{"compound": "an O vacancy with added F near the interface of amorphous HfO2 on amorphous In3GaZn2O8", "system": "0.1 Å into the amorphous HfO2 from interface 1", "method": "DFT-HSE06", "remark": "one site in one model; a lower state of another sort isn't counted; a lower structure may be missing; not checked against measurements", "binding energy relative to interstitial F 5.7 Å into amorphous HfO2, bound positive, Fermi level at the amorphous In3GaZn2O8 valence band edge [eV]": 0.21}